[HISS] monoclinic Al2NP in Cm, (010)-oriented surface, d_slab = 6.9 Å: VBM depth below vacuum = 6.22 eV
[DFT-HSE06] rhombohedral ZrPbO3 in R3c: Hill shear modulus = 60.48 GPa, modulus of elasticity (Hill average) = 143.0 GPa, c13 = 20.81 GPa, c44 = 50.04 GPa, aggregate shear-wave velocity VS = 2.771 km s⁻¹, θD from the mean sound velocity = 371.9 K
[DFT-HSE06] monoclinic Pb6Se5Te in C2/m, (010)-oriented surface, d_slab = 6.5 Å (remark: doubtful: it includes the strain energy of another functional's geometry): surface energy = 0.56 J m-2
[DFT-r2SCAN] monoclinic Ir2VTeSe5 in Cm: theoretical bandgap = 0.00 eV
[DFT-PBEsol] trigonal AlGaInAs3 in P3m1: Hill shear modulus = 34.43 GPa, modulus of elasticity (Hill average) = 87.91 GPa, c11 = 117.5 GPa, c12 = 42.65 GPa, c13 = 35.66 GPa, c33 = 127.4 GPa
[optB86b-vdW] cubic ScF3 in Pm-3m, lead substituting for scandium (Pb_Sc), 1 in every 8 substituted: theoretical maximum bandgap in the neighbourhood of the Fermi energy = 3.211 eV, theoretical HOMO-LUMO energy gap ΔEHL = 0.000 eV
[HSE12s] rhombohedral BiAuPd4Mg2 in R-3m, (11-20)-oriented surface, d_slab = 9.1 Å: E_vac − EF = 4.29 eV
[DFT-HSE06] trigonal CdTlSbCl6 in P312, (11-20)-oriented surface, d_slab = 10.2 Å: E_vac − E_CBM = 3.20 eV
[DFT-PBEsol] monoclinic Sn2Au3Pd4 in C2/m, (100)-oriented surface, d_slab = 8.4 Å: surface energy = 1.32 J m-2
[DFT (LDA)] tetragonal CoRh2Ru in P4/mmm (remark: doubtful: it includes the strain energy of another functional's geometry): heat of formation = 0.07 eV per atom
[r2SCAN0] tetragonal ordered In0.75Ga0.25As in P-4m2, neutral arsenic self-interstitial (As_i), 32 atoms per supercell: theoretical HOMO-LUMO energy gap ΔEHL = 0.000 eV, largest atomic spin magnetic moment = 0.212 μ_B
[PET-OMat-S (machine-learned potential)] 4H-ZnS, scandium substituting for zinc (Sc_Zn) (site 2 of 2), 1 in every 16 substituted: ΔE_sub = -1.20 eV
[optPBE-vdW] La4Pt6ZnHgSn8 in I-42m: theoretical bandgap = 0.00 eV
[DFT-r2SCAN] SnSi6C in P1: length of lattice vector a = 3.711 angstrom, unit-cell edge length b = 6.422 angstrom, c = 6.595 angstrom
[r2SCAN+D3(BJ)-ATM] cubic In2Y6CO in Fm-3m, boron substituting for oxygen (B_O), 1 in every 4 substituted: density of states within about 0.4 eV of the Fermi energy = 0.352 states/eV per atom
[DFT-PBEsol] Sr2PdZn in R3m, neutral Zn-on-Pd antisite, 28-atom cell, from the pure elements: E_form = 1.06 eV